r2SCAN with HSE06 band edges predicts that a N dopant on an O site (NO) in trirutile-type Bi₂MgO₆ (site 4f at 0.3 0.3 0) has a transition level ε(+/0) measured from the VBM of 1.02 eV and a transition level ε(+/0) measured down from the CBM of 0.01 eV.

r2SCAN with HSE06 band edges predicts that a F dopant on an O site (FO) in Y₃ONS₂ (space group No. 12) (in the growth that favours it most) (remark: further charges may be stable) has a ΔH_f (E_F = E_VBM + E_g/2) of -1.11 eV.

DFT-r2SCAN predicts that the (110) surface of Y3HfRh4 (space group P4/mmm) (ending in Y3HfRh4 over Y3HfRh4) has an isotropic surface stress f (tensile positive) of 3.3 N/m.

r2SCAN with HSE06 band edges predicts that interstitial Li (Liᵢ) in quartz-type GaPO₄ (remark: further charges may be stable) has a 300 K emission peak width (FWHM) for capture of a VBM hole by the 0 charge state of 0.97 eV.